DFT results

Within LAK on r²SCAN geometries, an O atom (bonded to 2 In and 2 Zn; 2.66 Å from the defect) at interstitial H (charge +1; as a hydroxyl; nearest metals Ga at 2.5 Å, Zn at 2.5 Å, Zn at 2.5 Å, Zn at 2.6 Å and Ga at 3.0 Å) in amorphous form of InGaZnO4 (remark: such values missed their lab check; a learned potential made the glass; the sign means little, as η is near 1) is found to have a quadrupole coupling C_Q of ¹⁷O of 3.11 MHz.